Calculated properties

We ran HSE06 on an Au dopant on a B site in cubic boron arsenide (F-43m) and found that its luminescence band width at 300 K for capture of a hole by the defect with charge -1 is 0.21 eV.
We ran r²SCAN on a Ga atom (bonded to 4 O; to 5 O without the defect; 2.97 Å from the defect) at an O vacancy (charge +2; the missing O was bonded to 1 In and 2 Ga; nearest metals In at 2.1 Å, Ga at 2.2 Å, Ga at 2.4 Å, Ga at 3.0 Å and Ga at 3.7 Å) in amorphous ternary oxide containing indium and gallium in a mole ratio of 1 to 2 (remark: not checked against measurements; a learned potential made the glass; includes a lasting rearrangement of the glass; without the cell's charged background, about 0.2 eV higher per unit of positive charge; with the core hole its sign may differ) and found that its initial-state Ga 1s core-level shift (CLS) from the mean Ga binding energy in the defect-free film is 0.84 eV and its defect-induced initial-state shift in the Ga 1s binding energy of the same atom is 0.73 eV.
When germanium and tin co-doped ZrO2, antipolar orthorhombic phase (Pbca), at 6.25% and 6.25% of cation sites, respectively (relaxed lattice parameters and positions (zero stress), one Zr28Ge2Sn2O64 SQS, no configurational averaging) is calculated with r²SCAN+rVV10, the mean atomic charge of Ge from Bader analysis is 2.48 e, the mean atomic charge of Zr from Bader analysis is 2.69 e, the mean atomic charge of Sn from Bader analysis is 2.59 e and the mean atomic charge of O from Bader analysis is -1.34 e.
When the reaction Ru(C2H5)Cp(CO)2* → Ru(C2H5)(CO)2* + (Cp)* on Ru(10-15) precovered with 11.8 H per nm² (surface cell area 1.69 nm²) is calculated with rev-vdW-DF2 (remark: this method missed its lab check on clean surfaces' barriers; the barrier may be too high, as the path starts above the reactants' lowest state; DFT didn't follow the whole path; it binds differently on the clean surface; the clean surface's value is doubtful), the E_TS(covered) − E_TS(clean), both relative to the gas phase is 1.79 eV.
We ran HSE06 ΔSCF on an O atom (bonded to 3 Zr at 1.98 to 2.24 Å; 0.8 Å from the defect's centre; 1.5 Å into the amorphous ZrO2 from the interface) at an O vacancy (charge +2; 1.9 Å into the amorphous ZrO2 from the interface) in a stack of amorphous Al2O3 capped with amorphous ZrO2 (remark: atoms' shifts narrowly missed their lab check; one small model of the interface; includes a wider rearrangement of the stack; atoms move off their sites; the defect has rebonded away from its first site) and found that its ΔBE(O 1s) vs. the interior mean of defect-free amorphous ZrO2 is 0.78 eV.
We ran PBEsol on r²SCAN geometries on Pt diffusing by the vacancy mechanism in RhSi (rhodium silicide) (Pnma) (Rh sublattice, paired with V_Rh, lattice parameters b < a < c, rich limits at the elemental references or the onset of spontaneous vacancy formation, other compounds not considered) (remark: the same calculation in r2SCAN missed its lab check; diffusion in real samples may be far faster) and found that its E_a for diffusion, equilibrium c_v, Rh-rich is 5.72 eV and its E_a for diffusion, equilibrium c_v, Si-rich is 3.95 eV.
When SiH2Cl2 on AlN(10-10) capped by one F per surface Al and one H per surface N (coverage 1.08 per nm², reacted: split into SiH2FCl (with F from the surface, unbound) and Cl (on Al), 1 Si-Cl bond opened) is calculated with r²SCAN+rVV10 (remark: not checked against measurements; other products may be lower), the adsorption energy with surface reaction, referenced to the gas-phase molecule (exothermic negative) is -0.71 eV.
When the recoil ejection of N from the surface of initially bare cubic TaN(100), then modified (N replaced by O: 5.2 per nm²) (outward normal impulse on the nitrogen atom, bound to the surface via 4 tantalum neighbors and recessed 2.38 Å from the highest atom, recoil energy 11.41 eV, one trajectory in a 0.77 nm² cell at 0 K) is calculated with r²SCAN molecular dynamics, the out-of-plane kinetic energy of the nitrogen atom at 4.39 fs is 9.99 eV, the out-of-plane kinetic energy of the nitrogen atom at 9.15 fs is 7.67 eV, the out-of-plane kinetic energy of the nitrogen atom at 14.41 fs is 5.26 eV, the out-of-plane kinetic energy of the nitrogen atom at 20.74 fs is 2.86 eV, the out-of-plane kinetic energy of the nitrogen atom at 30.18 fs is 1.61 eV and the out-of-plane kinetic energy of the nitrogen atom at 42.77 fs is 1.11 eV.
We ran HISS on the complex formed by an O vacancy and an O vacancy in monoclinic hafnium oxide (O sites: CN = 3 to Hf, d_avg = 2.08 Å, and CN = 3 to Hf, d_avg = 2.08 Å, M = 1 μB (q = +3), 0 μB (q = +2)) (remark: the pair isn't bound at some charges) and found that its configuration coordinate displacement ΔQ for the +3/+2 transition is 3.54 amu^½ Å and its maximum displacement of any atom between the q = +3 and q = +2 geometries is 0.22 Å.
We ran r²SCAN ΔSCF on r²SCAN+rVV10 geometries on an In atom (bonded to 3 C, and to O of the surface) of intact adsorbed InMe3 on low quartz SiO2(10-10) with 7.6 vicinal hydroxyls per nm² (coverage 0.76 × 10¹⁴ cm⁻²) (remark: its lab check passed, but had no case like this; its calibration, in a metal, may not carry over) and found that its BE(In 3d5/2) relative to E_vac of the surface prior to adsorption (single-line experimental calibration) is 449.55 eV.
We ran r²SCAN on Si3N4 (silicon nitride) (P31c) (α-Si3N4-type, uniaxial tension along [10-10], other stresses relaxed) and found that its elastic strain energy per atom under a tensile strain of 1% is 1.2 meV per atom, its elastic strain energy per atom under a tensile strain of 2.5% is 7.5 meV per atom, its elastic strain energy per atom under a tensile strain of 5% is 29.8 meV per atom, its elastic strain energy per atom under a tensile strain of 7.5% is 66.7 meV per atom, its elastic strain energy per atom under a tensile strain of 10% is 117.4 meV per atom and its elastic strain energy per atom under a tensile strain of 12.5% is 180.7 meV per atom.
When transition state 3 of HF2⁻/NH4⁺ attack on the Si-O bond of the SiO2 model cluster Si(OSiH3)(OH)F-OSiH3 in water (3 further explicit waters, etchant at 1 mol/L, its parts already together, associative path; at this point: Si-O breaks) is calculated with ωB97M-V/SMD//B3LYP-D4, the Wiberg bond index of the Si–O bond to the leaving group is 0.21, the IAO net charge q(Si) of the central atom is 2.00 e and the IAO charge q(O) of the leaving atom is -0.89 e.